| Crystal | Space group | Case | Method | Remark | Result |
|---|---|---|---|---|---|
| tetragonal LaO8Si2Ta | I-4, tetragonal | - | DFT (PBEsol) | - | elastic Debye temperature 485.3 K |
| cubic ScZn2Zr | Fm-3m, cubic | - | hybrid DFT (HSE06) | - | theoretical band gap 0.0 eV |
| YTaAs | I4/mmm | +1.5% biaxial strain in the (001) plane | DFT (r2SCAN) | without LO-TO splitting | top optical phonon 212 cm⁻¹ |
| CdHgZn2Se4 | P-42m | +4.5% shear strain between [110] and [001] | hybrid DFT (HSE06) | without LO-TO splitting | top optical phonon 199 cm⁻¹ |
| orthorhombic ordered Ga0.625Al0.375Sb0.25As0.75 | Amm2, orthorhombic | - | DFT-LDA | doubtful: it includes the strain energy of another functional's geometry | energy of formation -0.3 eV per atom |
| monoclinic aluminium orthophosphate (AlPO4) | P21, monoclinic | +2.4% biaxial strain in (001), no Poisson relaxation | HISS | - | theoretical smallest direct gap 8.200 eV |
| triclinic AlAsHgSeTe3 | P1, triclinic | - | DFT (PBEsol) | - | energy of formation -0.2 eV per atom |
| monoclinic ordered Cu2Si0.5Ge0.5Te3 | Cm, monoclinic | - | DFT (PBEsol) | - | lowest optical phonon at the zone centre (negative if imaginary) 40.13 cm⁻¹ |
| Au3VSe4 | P-43m | - | r²SCAN+rVV10 | - | theoretical smallest direct gap 0.943 eV |
| Al2Ir | Pmmm | - | DFT (PBEsol) | - | bulk modulus 179 GPa |
| Sc3InAlN5 | R3m | - | DFT (PBEsol) | - | long-wavelength refractive index (mean over directions) 3.005 |
| ScNbSe4 | C2/m | - | hybrid DFT (HSE06) | - | theoretical band gap 0.7 eV |
| rhombohedral ordered KTa0.5Nb0.5O3 | R3m, rhombohedral | - | PET-OMAD-S (machine-learned potential) | - | bulk modulus 140 GPa |
| tetragonal InRuSc2 | P4/mmm, tetragonal | under an applied pressure of 1 GPa | HSE03 | - | theoretical band gap 0.0 eV |
| tetragonal CsKMgSe2 | I-4m2, tetragonal | - | DFT-LDA | without LO-TO splitting | top optical phonon 260 cm⁻¹ |
| CdI2-type silicon(IV) sulfide | P-3m1, trigonal | - | PET-OMAD-S+D3(BJ) (machine-learned potential) | - | mean lattice thermal conductivity at 300 K 31.10 W/(m K); lattice thermal conductivity across the c axis at 300 K 44.43 W/(m K); lattice thermal conductivity along the c axis at 300 K 4.444 W/(m K); mean lattice thermal conductivity at 300 K with a single isotope of each element 31.68 W/(m K) |